Simulation summary

* LiSb3O4Br2 (Amm2, No. 38): DFT-HSE06 distance from Br to its farthest first-shell neighbor 4.314 Å
* C10H8Br2Fe (P2_1, No. 4), P = 2 GPa: r²SCAN+D3(BJ) distance from Br to its farthest first-shell neighbor 1.876 Å, ΔV/V_0 -11.26 %
* TiBr2Cl (Amm2, No. 38), biaxially strained by -1% in the (100) plane: HSE06+D3 distance from Br to its farthest first-shell neighbor 2.595 Å, strain perpendicular to the (100) plane 0.095 %
* C7H7BrN2S (P-1, No. 2), P = 2 GPa: HSE06+D3 distance from Br to its farthest first-shell neighbor 1.881 Å, ΔV/V_0 -11.96 %
* C5H5BrNO4Re (P-1, No. 2), P = 1 GPa: rVV10 distance from Br to its farthest first-shell neighbor 1.902 Å, ΔV/V_0 -5.255 %
* GaBr2 (gallium(II) bromide) (C2/m, No. 12), P = 1.5 GPa: r²SCAN+rVV10 distance from Br to its farthest first-shell neighbor 2.462 Å, ΔV/V_0 -7.739 %